Computed values

We ran DFT (PBE) on Ti4Ta2CN [P-3m1] and found that its formation enthalpy is -0.7 eV atom⁻¹.
We ran DFT (PBE) on NbS5Ta [P21/m] and found that its formation enthalpy is -0.8 eV atom⁻¹.
We ran PET-OMAD-S (machine-learned potential) on KScSTe [Pmm2] and found that its formation enthalpy is -1.3 eV atom⁻¹.
When BeGaPt2 [Fm-3m] is calculated with DFT (PBEsol), the formation enthalpy is -0.6 eV atom⁻¹.